Calculated properties

formula & system & theory & remark & change in interfacial cohesion per antisite atom from the Rice-Wang thermodynamic model (negative = embrittling), antisite atom staying in the site where the cleavage finds it [eV] \\
\hline
Al_Cu substitutional defect at the (112) symmetric [1-10]-tilt grain boundary in θ-CuAl2 & one antisite atom per 0.83 nm² & RPBE & not checked against measurements; the fracture surfaces are metastable & -0.19 \\